According to DFT (PBEsol), Ba4Mg3Zn [P4/mmm] (+2.4% biaxial strain in the (001) plane) has an average DOS within approximately ±0.2 eV of the Fermi level of 0.819 states/eV per atom, a strain energy per atom of 3.590 meV per atom and a mean in-plane stress σ∥ (positive = tensile) of 0.559 GPa. According to hybrid DFT (HSE06), FeIr3 [Pm-3m] (remark: not the ground state; doubtful) has an average DOS within approximately ±0.2 eV of the Fermi level of 0.611 states/eV per atom, a mean Fermi speed of 6.874 10⁵ m/s, a VRH shear modulus G of 239.1 GPa, a Young's modulus E in the Hill approximation of 587.4 GPa, an elastic stiffness constant C11 of 602.2 GPa and an elastic stiffness constant C12 of 240.0 GPa. At the r2SCAN+rVV10 level, YSc2InN [P4/mmm] shows an average DOS within approximately ±0.2 eV of the Fermi level of 0.468 states/eV per atom. According to hybrid DFT (HSE06), Y3PdNiCuAl3 [P-6] has an average DOS within approximately ±0.2 eV of the Fermi level of 0.579 states/eV per atom. According to PBEsol+SOC, HfZrCo2Pt2Zn2 [P-4m2] has an average DOS within approximately ±0.2 eV of the Fermi level of 0.467 states/eV per atom, a highest spin magnetic moment among all atomic sites of 0.903 μB and a maximum absolute site-resolved orbital moment m_orb of 0.033 μB. At the DFT (PBEsol) level, Hf3Ti2In3 [Immm] (+3.6% shear strain between [001] and [100]) shows an average DOS within approximately ±0.2 eV of the Fermi level of 0.814 states/eV per atom, a strain energy per atom of 6.099 meV per atom and a stress in shear of 2.730 GPa. At the HSEsol level, NbMoAl6 [P4/mmm] (-4.5% uniaxial strain along [001], other dimensions held) shows an average DOS within approximately ±0.2 eV of the Fermi level of 0.302 states/eV per atom, a strain energy per atom of 32.16 meV per atom and a tension-positive uniaxial stress of -15.32 GPa. At the DFT (PBEsol) level, HfNiGa [P-62m] shows an average DOS within approximately ±0.2 eV of the Fermi level of 0.321 states/eV per atom. At the vdW-DF2 level, MgPd4Zn4 [I4/mmm] shows an average DOS within approximately ±0.2 eV of the Fermi level of 0.395 states/eV per atom. According to DFT (r2SCAN), Ba2CaTaO6 [C2/m] (+1% biaxial strain in the (001) plane, other dimensions held) has an average DOS within approximately ±0.2 eV of the Fermi level of 0.934 states/eV per atom, a strain energy per atom of 1.953 meV per atom and a mean in-plane stress σ∥ (positive = tensile) of 2.419 GPa. At the DFT (r2SCAN) level, Zr4Mo3 [I4/mmm] shows an average DOS within approximately ±0.2 eV of the Fermi level of 1.303 states/eV per atom. At the SCAN level, TaNbNiAl5 [Pmm2] shows an average DOS within approximately ±0.2 eV of the Fermi level of 0.611 states/eV per atom. According to DFT (PBEsol), Nb4ZnC2As [P-6m2] (-1.5% biaxial strain in the (0001) plane) has an average DOS within approximately ±0.2 eV of the Fermi level of 0.376 states/eV per atom, a strain energy per atom of 6.836 meV per atom and a mean in-plane stress σ∥ (positive = tensile) of -4.699 GPa. At the HISS level, B2 RuAl [Pm-3m] (+4.5% shear strain between [001] and [110]) shows an average DOS within approximately ±0.2 eV of the Fermi level of 0.552 states/eV per atom, a mean Fermi speed of 7.100 10⁵ m/s, a strain energy per atom of 11.43 meV per atom and a stress in shear of 6.078 GPa. According to MS-PBEl, Ga4N2PAs [P3m1] has an average DOS within approximately ±0.2 eV of the Fermi level of 0.080 states/eV per atom. At the DFT (LDA) level, Ba2InBiP [P2_1/m] (at 0.5 GPa) shows an average DOS within approximately ±0.2 eV of the Fermi level of 0.443 states/eV per atom. According to DFT (r2SCAN), MnIn2 [P4/mmm] has an average DOS within approximately ±0.2 eV of the Fermi level of 0.533 states/eV per atom, a mean Fermi speed of 6.654 10⁵ m/s, a spin polarisation near the Fermi level of -20.61 %, a VRH shear modulus G of 31.73 GPa, a Young's modulus E in the Hill approximation of 78.22 GPa and an elastic stiffness constant C11 of 100.6 GPa. According to SOGGA, WPd6Au2 [C2/m] has an average DOS within approximately ±0.2 eV of the Fermi level of 0.801 states/eV per atom. According to SG4, Sc2Co2Zn [Immm] has an average DOS within approximately ±0.2 eV of the Fermi level of 0.758 states/eV per atom. According to SCAN, indium suboxide [R-3m] has an average DOS within approximately ±0.2 eV of the Fermi level of 0.185 states/eV per atom. At the DFT (r2SCAN) level, Ge2ZnS2Te [P-3m1] shows an average DOS within approximately ±0.2 eV of the Fermi level of 0.029 states/eV per atom. According to DFT (PBEsol), Nb3Os [P4/mmm] has an average DOS within approximately ±0.2 eV of the Fermi level of 0.488 states/eV per atom and a mean Fermi speed of 6.153 10⁵ m/s. According to DFT (PBEsol), Zr4RhCu [Cmmm] has an average DOS within approximately ±0.2 eV of the Fermi level of 0.554 states/eV per atom. According to DFT (r2SCAN), Fe7Al [I4/mmm] (+1.2% biaxial strain in the (001) plane) has an average DOS within approximately ±0.2 eV of the Fermi level of 0.530 states/eV per atom, a spin polarisation near the Fermi level of -36.37 %, a highest spin magnetic moment among all atomic sites of 2.714 μB, a μ_orb of the most magnetic element of 0.044 μB, a strain energy per atom of 2.453 meV per atom and a mean in-plane stress σ∥ (positive = tensile) of 2.629 GPa.